| formula | space group | method | remark | result |
|---|---|---|---|---|
| LaRe3Si2 | P6/mmm | SevenNet-l3i5 (machine-learned potential) | doubtful: it relaxed to a cell whose proportions differ from the given one's by over 8% | elastic stiffness constant C44 49.79 GPa |
| LiRhIn2 | Fm-3m | vdW-DF-cx | - | elastic stiffness constant C44 66.77 GPa; Poisson's ratio (Voigt–Reuss–Hill average) 0.321; speed of sound (longitudinal, polycrystalline) 4.189 km/s; polycrystalline transverse sound velocity 2.150 km/s; θD from the mean sound velocity 278.4 K |
| ordered Mg0.5Zn0.5O | R3m | rigid-ion Morse (force field) | - | elastic stiffness constant C44 29.29 GPa |
| Hf2Nb2VC5 | R3m | PET-MAD-S 1.6 (machine-learned potential) | - | elastic stiffness constant C44 191.7 GPa |